BLYP predicts that BaAgGa3 (space group I4mm) (biaxially strained by +1.6% in the (001) plane) (remark: doubtful) has an E(ε) − E(0) of 1.695 meV atom⁻¹.